LiZn intermetallic (Pm-3m), (110) face, 8.6 Å thick layer by DFT-PBEsol -> work function φ 3.29 eV
Na3PN2O6 (Imm2) by DFT (LDA) (remark: doubtful: it includes the strain energy of another functional's geometry) -> formation energy -1.38 eV atom⁻¹
CoGa intermetallic, (110) surface slab, slab thickness of about 12 Å by DFT-PBEsol -> work function φ 4.92 eV
tin silicide SnSi2 (I4_1/amd) by PBE0 -> theoretical minimum direct band gap 1.317 eV
CdNiCl4 (C2/m), sheet, 2 layers by PBE+U -> highest spin magnetic moment among all atomic sites 1.708 μB
ruthenium iridium silicide RuIrSi2 (P4/mmm), (110) face, 6.3 Å thick layer by DFT-r2SCAN -> work function φ 5.02 eV
Ta6CN2 (P312) by DFT-r2SCAN -> formation energy -0.94 eV atom⁻¹
ordered TaAs0.5P0.5 (010) surface (Imm2), 6.8 Å thick layer by DFT-PBEsol -> γ_surf 2.73 J m⁻²